With HSE06 hybrid DFT, we obtain for FeVO₃ (R3̄) a maximum magnetic moment on an individual atom of 3.92 μ_B, a Js of 0.70 T and an E(lowest non-FM order) − E(FM) of -152 meV per magnetic atom. In experiments on FeVO3 (phase not stated), the saturation moment per atom is 0.03 μB (4.2 K, at 11 kG, weak net moment, vibrating coil magnetometer).
Calculations on CrB-type YCo (Cmcm) with r2SCAN meta-GGA yield a maximum magnetic moment on an individual atom of 1.48 μ_B, a Js of 0.00 T, an absolute value of the spin polarization at EF of 0.00 % and an E(lowest non-FM order) − E(FM) of -65 meV per magnetic atom. Experiment gives YCo (amorphous) a saturation moment per atom of 0.3 μB (film, 4.2 K).
Calculations on Mg₂MnSnO₆ (P3̄1c) with r2SCAN+U+rVV10 yield a maximum magnetic moment on an individual atom of 2.59 μ_B, a Js of 0.00 T and an E(lowest non-FM order) − E(FM) of -2 meV per magnetic atom.
With r2SCAN meta-GGA, we obtain for La₂V₂Ge₃ (C2/m) a maximum magnetic moment on an individual atom of 1.34 μ_B, a Js of 0.00 T and an absolute value of the spin polarization at EF of 0.00 %.
Calculations on VCo₁₂Ni₁₀B₆ (Fm3̄m) with r2SCAN meta-GGA (remark: the magnetic order is undecided) yield a maximum magnetic moment on an individual atom of 1.49 μ_B, a Js of 0.74 T and an absolute value of the spin polarization at EF of 63 %.
With r2SCAN+U, we obtain for CaFe10O16 (C2221) a maximum magnetic moment on an individual atom of 3.94 μ_B, a Js of 0.38 T and an E(lowest non-FM order) − E(FM) of -265 meV per magnetic atom.
With r2SCAN meta-GGA, we obtain for AlTi₄Mo₁₆Se₁₂S₂₀ (P4̄3m) (remark: the magnetic order is undecided) a maximum magnetic moment on an individual atom of 0.69 μ_B and a Js of 0.03 T.
Calculations on LiNi₂O₄ (Imma) with r2SCAN+U yield a maximum magnetic moment on an individual atom of 0.95 μ_B, a Js of 0.18 T and an E(lowest non-FM order) − E(FM) of 3.4 meV per magnetic atom.
With r2SCAN meta-GGA, we obtain for Li2Mg3VMo6N12 (P-31m) (remark: the magnetic order is undecided) a maximum magnetic moment on an individual atom of 0.93 μ_B, a Js of 0.05 T, an absolute value of the spin polarization at EF of 79 % and an E(lowest non-FM order) − E(FM) of 0.0 meV per magnetic atom.
With r2SCAN+rVV10, we obtain for MnCu4C2S2 (P1) a maximum magnetic moment on an individual atom of 4.22 μ_B and an E(lowest non-FM order) − E(FM) of -138 meV per magnetic atom.
With r2SCAN+rVV10, we obtain for NiIn2Te4 (R-3m) a maximum magnetic moment on an individual atom of 1.17 μ_B, a Js of 0.00 T and an E(lowest non-FM order) − E(FM) of -99 meV per magnetic atom.
Calculations on MgReF₆ (R3̄) with r2SCAN meta-GGA (remark: the magnetic order is undecided) yield a maximum magnetic moment on an individual atom of 1.49 μ_B, a Js of 0.33 T and an E(lowest non-FM order) − E(FM) of 0.0 meV per magnetic atom.
Calculations on TiW₂Mn₄B₄ (I4/mmm) with r2SCAN meta-GGA yield a maximum magnetic moment on an individual atom of 1.86 μ_B, a Js of 0.00 T, an absolute value of the spin polarization at EF of 0.00 % and an E(lowest non-FM order) − E(FM) of -4.7 meV per magnetic atom.
Calculations on TaN2 (C2/m) with r2SCAN meta-GGA (remark: the magnetic order is undecided) yield a maximum magnetic moment on an individual atom of 0.07 μ_B, a Js of 0.01 T and an absolute value of the spin polarization at EF of 29 %.
Calculations on NiAs-type manganese monotelluride with r2SCAN meta-GGA yield a maximum magnetic moment on an individual atom of 4.38 μ_B, a Js of 0.00 T and an E(lowest non-FM order) − E(FM) of -151 meV per magnetic atom. Measurements on it find an ordered moment of 5 μB (NiAs type, for Mn).
Calculations on W₂FeB₂ (Immm) with r2SCAN meta-GGA (remark: the magnetic order is undecided) yield a maximum magnetic moment on an individual atom of 1.61 μ_B, a Js of 0.00 T, an absolute value of the spin polarization at EF of 0.00 % and an E(lowest non-FM order) − E(FM) of -2 meV per magnetic atom.